Calculated properties

Compound  Space group  Case  Functional  Result
Al4BAs5  I-4  -  HSEsol  magnetic moment 0.00 μB per atom
KMg2InCl6  Pmn21  -  G₀W₀@r2SCAN, before the exciton  calculated band gap by G0W0, before the exciton 6.23 eV
V2MoCl7  Cc  -  r2SCAN+U+rVV10  volume 22.1 Å³ per atom
YIrPtGa2  P4/nmm  no spin  PBE  density 11.09 g/cm³; cohesive energy 5.27 eV/atom; states at Fermi level 0.52 per eV per atom